| Compound | Space group | Case | Theory | Remark | ΔE_sub [eV] |
|---|---|---|---|---|---|
| MoCu | P4/mmm | W substituting for Mo, 1 in 16 | rev-vdW-DF2 | doubtful: it includes the strain energy of another functional's geometry | 0.28 |
| tetragonal NbV4Fe5 | P4/mmm, #123 | ruthenium-for-iron substitution (Ru_Fe) (14-fold site), 1-in-20 replacement | DFT (PBEsol) | - | -0.07 |
| monoclinic HfS3 | P21/m, #11 | antimony-for-sulfur substitution (Sb_S) (site 3 of 3), 1-in-24 replacement | HSE06+D3(BJ) | - | 4.11 |
| monoclinic CdZn2Se3 | Cc, #9 | phosphorus-for-selenium substitution (P_Se) (site 3 of 3), 1-in-18 replacement | r2SCAN+D3(BJ) | doubtful: it includes the strain energy of another functional's geometry | 2.28 |
| tetragonal Tl2TiFCl4 | P4/mmm, #123 | selenium-for-chlorine substitution (Se_Cl), 1-in-16 replacement | DFT (PBEsol) | - | 1.08 |
| orthorhombic AuCu | Pmma, #51 | cadmium-for-gold substitution (Cd_Au), 1-in-16 replacement | DFT (PBEsol) | - | 0.03 |
| tetragonal Cu2BiInSe4 | I-42m, #121 | cadmium-for-bismuth substitution (Cd_Bi), 1-in-4 replacement | DFT (PBEsol) | - | -0.87 |
| monoclinic InGaAlAs3 | C2, #5 | bismuth-for-arsenic substitution (Bi_As) (next to 1 Al, 1 Ga and 2 In), 1-in-18 replacement | r2SCAN meta-GGA | - | 1.34 |